Computed values

| formula | space group | system | method | smallest eigenvalue of the on-site force-constant matrix of Sc [eV/Å²] | intermediate principal on-site spring constant k$_{mid}$ of scandium [eV/Å²] | largest eigenvalue of the on-site force-constant matrix of Sc [eV/Å²] |
|---|---|---|---|---|---|---|
| GaInZnO$_4$ | R3m | substitutional scandium on the zinc site, ordered model, charge +1 | HSE06 | 18.7 | 20.9 | 20.9 |
| wurtzite ZnO | P63mc | Sc on Zn's site, charge +1 | HSE06 | 18.3 | 21.7 | 21.7 |